Calculated properties

PBEsol gives Lu4Te3S3 (Pm) (remark: doubtful: the cell and its end members may not have kept one structure) an energy relative to the composition-weighted average of Lu2Te3 and Lu2S3 in their P21/m forms of 27.46 meV/atom.
vdW-DF2 gives Lu4TeS5 (Pm) an energy relative to the composition-weighted average of Lu2Te3 and Lu2S3 in their P21/m forms of 17.55 meV/atom.